At the DFT (PBE) level, a (110) film of TaNi2 (about 11 Å thick, with Ti for the outermost Ni) shows a density of states within about 0.2 eV of the Fermi energy of 1.245 states/eV per atom. At the DFT (r2SCAN) level, a (010)-oriented SrSnS2 surface (P2_1/c, No. 14) (17.5 Å film) shows a calculated smallest direct gap of 1.986 eV. According to HSEsol, an atomically thin sheet of Sc3SbTe6 has a calculated Eg of 1.09 eV. At the SevenNet-l3i5 (machine-learned potential) level, the (100) surface of NbTiO4 (Cmmm) (9.9 Å film) shows a surface energy per unit area of 0.80 J/m².